First-principles data

monoclinic ZrO2 (P21/c), W on Zr's site, charge 0, spin 1, about C1 symmetry, nucleus: O with 1 W at 2.02 Å and 2 Zr at 2.07 to 2.18 Å, 2.02 Å from the atom with the most spin | HSE06 | ¹⁷O principal hyperfine coupling constant (smallest in magnitude) 0.39 MHz | oxygen-17 hyperfine interaction tensor eigenvalue with the middle absolute value 3.17 MHz | largest-magnitude principal value of the ¹⁷O hyperfine tensor -4.67 MHz | A_iso^core(¹⁷O) 1.15 MHz
monoclinic hafnium oxide (#14), Zr_Hf-Cu_i associate, charge 0, spin 1/2, about C1 symmetry, nucleus: O with 3 Hf at 2.10 to 2.29 Å, 1 Cu at 2.19 Å and 1 Zr at 2.24 Å, 2.24 Å from the atom with the most spin | HSE06 (remark: this charge is never the stable one) | ¹⁷O principal hyperfine coupling constant (smallest in magnitude) -30.6 MHz | oxygen-17 hyperfine interaction tensor eigenvalue with the middle absolute value -31.0 MHz | largest-magnitude principal value of the ¹⁷O hyperfine tensor -60.8 MHz | A_iso^core(¹⁷O) 7.36 MHz
β-Ga2O3 (C2/m), Ca on Ga's site next to Hf on Ga's site, charge +1, spin 1/2, on the Ga site with 6 O at a mean 2.00 Å and the Ga site with 6 O at a mean 2.00 Å, about C1 symmetry, nucleus: O with 3 Ga at 1.86 to 1.95 Å, 2.75 Å from the atom with the most spin | HSE06 | ¹⁷O principal hyperfine coupling constant (smallest in magnitude) -0.77 MHz | oxygen-17 hyperfine interaction tensor eigenvalue with the middle absolute value -1.10 MHz | largest-magnitude principal value of the ¹⁷O hyperfine tensor -24.6 MHz | A_iso^core(¹⁷O) 6.32 MHz
α-Al2O3 (R-3c), Ru on Al's site, charge +1, spin 1, about C1 symmetry, nucleus: O with 3 Al at 1.87 to 2.01 Å and 1 Ru at 1.93 Å, 1.93 Å from the atom with the most spin | HSE06 | ¹⁷O principal hyperfine coupling constant (smallest in magnitude) -1.98 MHz | oxygen-17 hyperfine interaction tensor eigenvalue with the middle absolute value 6.18 MHz | largest-magnitude principal value of the ¹⁷O hyperfine tensor -13.8 MHz | A_iso^core(¹⁷O) 5.81 MHz
B1 magnesium oxide, Ga_Mg-Li_Mg associate, charge -1, spin 1/2, about C2v symmetry, nucleus: O with 5 Mg at 2.05 to 2.12 Å and 1 Ga at 2.18 Å, 2.18 Å from the atom with the most spin, mean of 2 alike | HSE06 (remark: this charge is never the stable one) | ¹⁷O principal hyperfine coupling constant (smallest in magnitude) -111 MHz | oxygen-17 hyperfine interaction tensor eigenvalue with the middle absolute value -111 MHz | largest-magnitude principal value of the ¹⁷O hyperfine tensor -143 MHz | A_iso^core(¹⁷O) 6.55 MHz
rutile (titanium dioxide), Mo_Ti center, charge -1, spin 3/2, about D2h symmetry, nucleus: O with 2 Ti at 1.90 to 1.92 Å and 1 Mo at 2.06 Å, 2.06 Å from the atom with the most spin, mean of 4 alike | HSE06 | ¹⁷O principal hyperfine coupling constant (smallest in magnitude) 0.67 MHz | oxygen-17 hyperfine interaction tensor eigenvalue with the middle absolute value 1.80 MHz | largest-magnitude principal value of the ¹⁷O hyperfine tensor 4.97 MHz | A_iso^core(¹⁷O) 0.35 MHz
α-quartz germanium dioxide (#152), Y_Ge-V_O associate, charge 0, spin 1/2, about C1 symmetry, nucleus: O with 2 Ge at 1.77 to 1.78 Å and 1 Y at 2.90 Å, 1.78 Å from the atom with the most spin | HSE06 (remark: this charge is never the stable one) | ¹⁷O principal hyperfine coupling constant (smallest in magnitude) -25.1 MHz | oxygen-17 hyperfine interaction tensor eigenvalue with the middle absolute value -25.9 MHz | largest-magnitude principal value of the ¹⁷O hyperfine tensor -77.2 MHz | A_iso^core(¹⁷O) 13.6 MHz
ordered Hf0.5Zr0.5O2 (#7), Y_Hf-V_O associate, polar orthorhombic phase, Hf and Zr in alternate (001) planes, charge 0, spin 1/2, on the O site with 2 Hf and 1 Zr at a mean 2.11 Å, about C1 symmetry, nucleus: O with 2 Hf at 2.02 to 2.21 Å and 1 Zr at 2.15 Å, 4.05 Å from the atom with the most spin | HSE06 | ¹⁷O principal hyperfine coupling constant (smallest in magnitude) -6.07 MHz | oxygen-17 hyperfine interaction tensor eigenvalue with the middle absolute value -6.27 MHz | largest-magnitude principal value of the ¹⁷O hyperfine tensor -12.8 MHz | A_iso^core(¹⁷O) 1.46 MHz
low quartz (silica), Tc_Si center, charge -1, spin 2, about C2 symmetry, nucleus: O with 1 Si at 1.57 Å and 1 Tc at 1.93 Å, 1.93 Å from the atom with the most spin, mean of 2 alike | HSE06 | ¹⁷O principal hyperfine coupling constant (smallest in magnitude) -2.96 MHz | oxygen-17 hyperfine interaction tensor eigenvalue with the middle absolute value -7.54 MHz | largest-magnitude principal value of the ¹⁷O hyperfine tensor -11.0 MHz | A_iso^core(¹⁷O) 3.15 MHz
bixbyite yttrium oxide, Al_Y center, charge +2, spin 1, on the Y site with 6 O at a mean 2.28 Å, about C2 symmetry, nucleus: O with 4 Y at 2.22 to 2.38 Å, 2.74 Å from the atom with the most spin, mean of 2 alike | HSE06 | ¹⁷O principal hyperfine coupling constant (smallest in magnitude) -0.77 MHz | oxygen-17 hyperfine interaction tensor eigenvalue with the middle absolute value -0.86 MHz | largest-magnitude principal value of the ¹⁷O hyperfine tensor -20.3 MHz | A_iso^core(¹⁷O) 5.51 MHz